Simulation summary

Compound & Symmetry & System & Theory & Vacuum work function [eV] \\
\hline
ordered Sn$_{1.5}$Ge$_{1.5}$H & - & sheet, F substituted for the outermost H atoms & DFT-PBEsol & 6.7 \\
monoclinic CoNiGeSi & P2$_{1}$ & (0 0 1) facet, 4.5 Å thick & DFT-PBEsol & 4.6 \\
α-TiBr$_{3}$ & - & sheet, 2 ML & r2SCAN+rVV10 & 5.2 \\
hafnium carbide (HfC) & - & (110) film, approximately 10 Å thick, with Ti on the outermost Hf sites & DFT-PBEsol & 4.1 \\